First-principles data

crystal  symmetry  theory  result
CaRu2S5O  Cm  PBEsol  average nearest-neighbor distance around O (CN = 2) 2.020 Å; average nearest-neighbor distance around S (CN = 2) 2.278 Å
As2O3 (arsenic trioxide)  C2  rev-vdW-DF2  average nearest-neighbor distance around O (CN = 2) 1.824 Å
RaIrPtSe2O4  C2  r2SCAN  average nearest-neighbor distance around O (CN = 2) 2.016 Å; average nearest-neighbor distance around Se (CN = 2) 2.433 Å